Lu3C2 (P-3m1)
functional: DFT (LDA)
density of states within about 0.2 eV of the Fermi level: 0.489 states/eV per atom

Mn2Fe2HfZrSi4 (C222), +5.4% shear strain between [010] and [001]
functional: DFT-r2SCAN
density of states within about 0.2 eV of the Fermi level: 0.409 states/eV per atom
spin polarisation near the Fermi level: 25.25 %
largest spin moment on one atom: 2.813 μB
energy relative to the unstrained cell: 12.92 meV/atom
shear stress: 5.467 GPa

SrPdPt2O6 (Cmmm), (100) biaxial strain, ε∥ = +4.5%, ε⊥ = 0
functional: DFT-PBEsol
density of states within about 0.2 eV of the Fermi level: 0.344 states/eV per atom
energy relative to the unstrained cell: 56.21 meV/atom
mean in-plane stress, positive in tension: 14.63 GPa

L10 NiFe (P4/mmm)
functional: vdW-DF2
density of states within about 0.2 eV of the Fermi level: 0.696 states/eV per atom
spin polarisation near the Fermi level: -49.61 %
largest spin moment on one atom: 2.649 μB
lab value: Fe0.5Ni0.5 (alloy, Fm-3m): ordered moment = 2.54 μB (single crystal, for Fe, 300 K, disordered, neutron scattering)